According to DFT (PBE), VFeO3 (R3) has a ΔH_f of -1.73 eV atom⁻¹.

At the PET-MAD-S 1.6+D3(BJ) (machine-learned potential) level, SnSSe (C2/m) shows a ΔH_f of -0.52 eV atom⁻¹.